When neutral v_P in SrInP (space group P3m1) (cell size N_atoms = 27) is calculated with HSE06 hybrid DFT, the calculated highest occupied to lowest unoccupied eigenvalue gap is 0.000 eV.